{"compound": "Ti6ZnC", "space_group": "No. 148", "method": "r2SCAN", "plasma energy [eV]": 2.13, "RMS Fermi velocity [×10⁵ m/s]": 1.75, "ρ0λ product [×10⁻¹⁶ Ω m²]": 20.5, "minimum plasma frequency [eV]": 2.13, "largest principal plasma frequency [eV]": 2.14, "product of resistivity and electron mean free path along the most favourable axis [×10⁻¹⁶ Ω m²]": 20.1}